Computed values

Hf₂GaN [P6₃/mmc]; HISS; bulk modulus B 181 GPa
MgCdZn₂Te₃S [Cm]; DFT (PBEsol); bulk modulus B 48 GPa
Na₂BeS₂ [Ibam]; PET-OMAD-S (machine-learned potential); bulk modulus B 39 GPa
InGa4As2Sb3 [Imm2]; MACE-MPA-0+D3(BJ) (machine-learned potential); bulk modulus B 54 GPa
LuGaCO [R3̄m]; DFT (PBEsol); bulk modulus B 165 GPa
K₂TlPO₄ [Imm2]; DFT (PBEsol); bulk modulus B 34 GPa
monoclinic aluminum niobate [C2/m]; DFT (PBEsol); bulk modulus B 187 GPa
Ca₂MgAl₃ [R3̄m]; hybrid DFT (HSE06); bulk modulus B 49 GPa
NbVMn₂ [Fm3̄m]; DFT (r2SCAN) (remark: doubtful: a missing or small moment may come from starting with too little spin, or none); bulk modulus B 242 GPa
Cd2HgZn3Se6 [P3m1]; Stillinger-Weber (force field); bulk modulus B 60 GPa
Sn2ScSbS5 [R3m]; rVV10; bulk modulus B 34 GPa
Ba₄Tl₃InSb₄ [Cm]; DFT (r2SCAN); bulk modulus B 29 GPa
Nb₂InB₂ [Cmmm]; hybrid DFT (HSE06); bulk modulus B 163 GPa
NaYSeTe [R3m]; vdW-DF-C09; bulk modulus B 41 GPa
CaAgGa₂Si [Imm2]; PET-OMat-S (machine-learned potential); bulk modulus B 60 GPa
SnGe₂SiSe₈ [P4̄]; DFT (PBEsol); bulk modulus B 18 GPa
YScZn4 [C2/m]; PET-OMat-S (machine-learned potential); bulk modulus B 66 GPa
Sc₄YN₅ [Immm]; PET-OMAD-S (machine-learned potential); bulk modulus B 193 GPa
Pt₃CuAl₂ [P3m1]; EAM (force field) (remark: doubtful: it relaxed to a cell whose proportions differ from the given one's by over 8%); bulk modulus B 168 GPa
W6PtAl [Pm-3]; DFT (PBEsol); bulk modulus B 297 GPa
BeHg6Te7 [R3m]; DFT (PBEsol); bulk modulus B 43 GPa
Li₁₂Bi₃Sb [Pm3̄m]; DFT (PBEsol); bulk modulus B 31 GPa
TaW₂Ti₂ [I4/mmm]; MACE-MPA-0 (machine-learned potential); bulk modulus B 120 GPa
KIrSe2 [R-3m]; PET-OMAD-S (machine-learned potential); bulk modulus B 62 GPa